Computed values

| Compound | Space group | Theory | Average DOS within approximately ±0.4 eV of the Fermi level [states/eV per atom] |
|---|---|---|---|
| AgSbTe | Pnma | LDA | 0.154 |